{"formula": "tetragonal Zr₂Ti₂CuAg", "sg": "P4mm, No. 99", "xc": "r²SCAN", "bulk modulus B [GPa]": 115}